DFT-PBEsol run on Mg₄O₈SiSn (space group P3m1), +2% strain applied along the [11̄00] axis finished: electron band mass = 0.41 m_e
DFT-HSE06 run on lithium barium orthosilicate (space group I4̄2m), +1% equibiaxial strain in (100) finished: electron band mass = 0.51 m_e
DFT-r2SCAN run on BaCdGa₂Pt (space group I4̄m2), -2.25% strain applied along the [110] axis finished: atomic volume = 23.0 Å³/atom
DFT-r2SCAN run on ordered Mg₀.₅Cd₀.₅Se (space group R3m) finished: bulk elastic modulus = 51 GPa
PBEsol+DMFT run on C₁₂H₁₄MnN₄O₁₄ (space group P1̄), at 1.5 GPa finished: maximum PM-phase persistent d-shell moment = 4.724 Bohr magnetons, maximum equal-time d-shell moment = 4.753 Bohr magnetons
HSE12s run on HfFe2Pd9 (space group P4/mmm) finished: DOS near EF (about ±0.4 eV) = 0.300 states/eV per atom, spin polarization near EF = -18.87 %, maximum atom-resolved spin moment = 4.073 Bohr magnetons
DFT-r2SCAN run on CoMnNi₂Pd₂ (space group P2/m), +0.75% strain applied along the [010] axis finished: atomic volume = 12.8 Å³/atom
r²SCAN+rVV10 run on PtSSe (space group P3m1), -1.5% biaxial strain in the (0001) plane finished: lattice parameter a = 3.585 angstrom, c lattice constant = 21.68 angstrom, ρ = 8.427 g/cm^3, mean nearest-neighbour distance = 2.437 angstrom, min. Pt–1NN distance = 2.397 angstrom, longest Pt–X distance (X = first-shell neighbor) = 2.492 angstrom
DFT-r2SCAN run on Hf₂N₃W₂ (space group Imm2), -2% equibiaxial strain in (010) finished: lattice parameter a = 4.287 angstrom, lattice parameter b = 4.446 angstrom, c lattice constant = 8.508 angstrom, ρ = 15.70 g/cm^3, mean nearest-neighbour distance = 2.130 angstrom, min. W–1NN distance = 2.107 angstrom
DFT-r2SCAN run on CrCo8 (space group I4/mmm), +0.8% uniaxial strain along [100] (remark: doubtful) finished: DOS near EF (about ±0.2 eV) = 0.795 states/eV per atom, spin polarization near EF = -41.54 %, maximum atom-resolved spin moment = 1.744 Bohr magnetons
DFT-HSE06 run on LaAu6Si2 (space group P4/mmm), -0.8% biaxial strain in the (001) plane finished: atomic volume = 18.6 Å³/atom
PBEsol+DMFT run on Fe₃MoTe₄ (space group P4̄3m) finished: maximum PM-phase persistent d-shell moment = 2.395 Bohr magnetons, maximum equal-time d-shell moment = 2.623 Bohr magnetons